First-principles data

Within LDA, a two-dimensional crystal of Al2Ga4Se3S3 is found to have an average electron effective mass of 0.24 mₑ. intermetallic NiCuAl(110) (Imm2) (film 10.5 angstroms in thickness) was studied in LDA (remark: doubtful: it includes the strain energy of another functional's geometry), where its surface energy per unit area equals 1.8 J/m². Within PET-OMat-S (machine-learned potential), a neutral vacancy on the Al sublattice (V_Al) (next to 6 Al, 2 Ir, 2 Ni and 4 Ru) in intermetallic Ru3IrNi2Al6 (P4mm) (relative to the pure elements, supercell of 24 atoms) is found to have a formation enthalpy of 3.5 eV. ordered In0.125Ga0.125Al0.75As (P1) was studied in PBE+D3(BJ), where its average electron effective mass equals 0.10 mₑ. A two-dimensional crystal of CdI2-type platinum dioxide (1-layer) was studied in LDA, where its EA equals 5.8 eV. Within PBE+D3(BJ), Bi incorporated on the Mo sublattice (Bi_Mo) (next to 6 Se) in MoSSe (P-6m2) (1 in every 8 substituted) is found to have a computed energy gap between occupied and unoccupied states of 0.000 eV. A neutral vacancy on the Mg sublattice (V_Mg) in ordered Mg0.5Zn0.5Te (Pmn21) (relative to the pure elements, supercell of 32 atoms) was studied in SevenNet-l3i5+D3(BJ) (machine-learned potential), where its formation enthalpy equals 2.5 eV. Within r²SCAN, vanadium molybdenum nitride (VMoN2) (P-3m1) is found to have a length of lattice vector a of 2.805 Å, a unit cell dimension c of 5.468 Å, a mass per unit volume of 7.795 g/cm3, an average nearest-neighbor distance of 2.091 Å and a min. internuclear distance of 2.061 Å. Within r2SCAN+rVV10, ordered Sn2.5Ge0.5C2 (Cm) is found to have a length of lattice vector a of 6.362 Å, a b lattice parameter of 3.673 Å and a unit cell dimension c of 15.57 Å. A (110) slab of manganese iron palladium silicide (MnFePdSi) (F-43m) (film 8.2 angstroms in thickness) was studied in RPBE, where its magnetization M equals 1.2 Bohr magnetons per atom. A sheet of tetradymite-type Sb2SeTe2 (R-3m) (2 layers) was studied in HSE06+D3(BJ), where its EA equals 4.3 eV. Within GGA-PBEsol, a neutral vacancy on the Ga sublattice (V_Ga) in yttrium gallium oxide (YGaO3) (R32) (40 atoms per supercell) is found to have a net μ_spin per cell of 3 μ_B and a largest single-site spin moment (m_max) of 0.186 μ_B. Within WC, ScInSi2O7 (C2) is found to have an E_f of -2.8 eV atom⁻¹. intermetallic Mn3Sn(0001) (P63/mmc) (film 6.4 angstroms in thickness) was studied in r²SCAN, where its magnetization M equals 2.5 Bohr magnetons per atom. Within TPSS, vanadium iron bismuth antimonide (V4Fe4Bi3Sb) (P-43m) (remark: doubtful: it includes the strain energy of another functional's geometry) is found to have a formation energy referenced to the F-43m phases of VFeSb and VFeBi of 3.906 meV/atom. Within GGA-PBE, a (10-10) slab of rhenium carbide (Re2C) (P63/mmc) (film 5.0 angstroms in thickness) is found to have a surface energy per unit area of 3.0 J/m².